## Ca₅GeSe₆ in C2/m, no. 12
hybrid DFT (HSE06) results
clamped-ion dielectric permittivity ε(∞): 6.08
refractive index: 2.47
n_max − n_min: 0.006
reflectivity below the band gap: 0.179
electronic polarizability αe: 45.6 Å³ per formula unit

## ErCu3O2(SeO3)2Cl in Pmmn
hybrid DFT (HSE06) results
clamped-ion dielectric permittivity ε(∞): 3.74
refractive index: 1.93
n_max − n_min: 0.073
reflectivity below the band gap: 0.101
electronic polarizability αe: 23.4 Å³ per formula unit

## La₂Al₄O₉ in Pbam, no. 55
hybrid DFT (HSE06) results
clamped-ion dielectric permittivity ε(∞): 3.39
refractive index: 1.84
n_max − n_min: 0.067
reflectivity below the band gap: 0.087
electronic polarizability αe: 19.2 Å³ per formula unit

## Cs₂AgBiBr₆ double perovskite
hybrid DFT (HSE06) results
clamped-ion dielectric permittivity ε(∞): 4.36
refractive index: 2.09
n_max − n_min: 0.000
reflectivity below the band gap: 0.124
electronic polarizability αe: 44.7 Å³ per formula unit

## half-Heusler ErNiSb
hybrid DFT (HSE06) results
clamped-ion dielectric permittivity ε(∞): 15.0
refractive index: 3.88
n_max − n_min: 0.000
reflectivity below the band gap: 0.348
electronic polarizability αe: 12.1 Å³ per formula unit

## La₃GaOS₅ in Pnma, no. 62
DFT (r2SCAN) results
clamped-ion dielectric permittivity ε(∞): 6.41
ionic part of the relative permittivity: 12.7
refractive index: 2.53
n_max − n_min: 0.036
reflectivity below the band gap: 0.188
electronic polarizability αe: 33.8 Å³ per formula unit

## La₆MgSn₂S₁₄ in P3, no. 143
DFT (r2SCAN) results
clamped-ion dielectric permittivity ε(∞): 6.45
ionic part of the relative permittivity: 11.3
refractive index: 2.54
n_max − n_min: 0.020
reflectivity below the band gap: 0.189
electronic polarizability αe: 86.8 Å³ per formula unit

## Ag₂Cr₂GeS₆ in C2/m, no. 12
r2SCAN and HSE06 results
clamped-ion dielectric permittivity ε(∞): 6.82
ionic part of the relative permittivity: 2.65
refractive index: 2.61
n_max − n_min: 0.281
reflectivity below the band gap: 0.199
electronic polarizability αe: 35.9 Å³ per formula unit

## MgGeF₆ in R-3, no. 148
hybrid DFT (HSE06) results
clamped-ion dielectric permittivity ε(∞): 1.96
refractive index: 1.40
n_max − n_min: 0.003
reflectivity below the band gap: 0.028
electronic polarizability αe: 5.51 Å³ per formula unit

## Si in P2₁/m, no. 11
hybrid DFT (HSE06) results
clamped-ion dielectric permittivity ε(∞): 11.3
refractive index: 3.36
n_max − n_min: 0.151
reflectivity below the band gap: 0.293
electronic polarizability αe: 3.82 Å³ per formula unit
experiment: Si (Fd-3m): refractive index 3.5 (typical value); Si (diamond, Fd-3m): electronic permittivity 11.7 (300 K)

## BaSc₂(SeO₃)₄ in P-1, no. 2
hybrid DFT (HSE06) results
clamped-ion dielectric permittivity ε(∞): 3.16
refractive index: 1.78
n_max − n_min: 0.125
reflectivity below the band gap: 0.078
electronic polarizability αe: 30.1 Å³ per formula unit

## KSc2F7 in Cmmm
DFT (r2SCAN) results
clamped-ion dielectric permittivity ε(∞): 2.29
ionic part of the relative permittivity: 6.81
refractive index: 1.51
n_max − n_min: 0.032
reflectivity below the band gap: 0.042
electronic polarizability αe: 10.0 Å³ per formula unit